{"compound": "V2SiB2", "space_group": "P63/mmc", "method": "r2SCAN", "average volume per atom [Å³ per atom]": 10}
{"compound": "CdNi₄Mn₇F₂₄", "space_group": "P2", "method": "r2SCAN+U", "average volume per atom [Å³ per atom]": 12}